Computed values

Formula	System	Theory	Remark	Transition level above valence band of 4H-SiC (+2/+1) [eV]	Transition level above valence band of 4H-SiC (+1/0) [eV]	Transition level above valence band of 4H-SiC (+1/-2) [eV]	Transition level above valence band of 4H-SiC (0/-2) [eV]
V_Si near the interface of SiO2 on the polar faces of 4H-SiC	d = 0.7 Å into 4H-SiC, interface 1: SiO2/Si-face 4H-SiC(0001)	HISS	one site in one model; the defect moves or rebonds away from this site; includes a wider rearrangement of the stack; the same calculation in HSE06 missed its lab check	1.38	2.69	2.60	2.56